Calculated properties

Q: What does PBEsol + Landauer transport give for Mn at the (21-31) twin boundary in hcp Ru (substituting for Ru, 1.07 solute atoms per nm²) (remark: the same calculation in r2SCAN missed its lab check on pure metals' clean boundaries; what a magnetic solute adds depends strongly on the functional; may not be converged)?
A: The AR_↑ is 1.55 fΩ m² and the RA_↓ is 1.59 fΩ m².

Q: What does PBEsol + Landauer transport give for Mn at the grain boundary of a Σ3 (112)[1-10] symmetric tilt bicrystal of fcc Ir (substitutional at Ir site, 5.52 solute atoms/nm²) (remark: the same calculation in r2SCAN missed its lab check on pure metals' clean boundaries; what a magnetic solute adds depends strongly on the functional; may not be converged)?
A: The AR_↑ is 1.21 fΩ m² and the RA_↓ is 1.79 fΩ m².

Task: estimate the r2SCAN + Landauer transport result for substitutional Co on the Al sublattice at the Σ11 (113)[1-10] symmetric tilt boundary in L12 Al3Sc (solute coverage 0.9 atoms/nm²) (remark: this method missed its lab check on pure metals' clean boundaries; the solute hardly binds there; the solute's site lies off the boundary plane; what a magnetic solute adds depends strongly on the functional; the functionals differ on the solute's moment; may not be converged).
Answer: AR_↑ 3.53 fΩ m² and RA_↓ 3.55 fΩ m²

Q: What does PBEsol + Landauer transport give for Co at the Σ9 (114)[1-10] symmetric tilt boundary in face-centred cubic Rh (substitutional at Rh site, 0.82 solute atoms/nm²) (remark: the same calculation in r2SCAN missed its lab check on pure metals' clean boundaries; what a magnetic solute adds depends strongly on the functional; may not be converged)?
A: The AR_↑ is 0.872 fΩ m² and the RA_↓ is 0.853 fΩ m².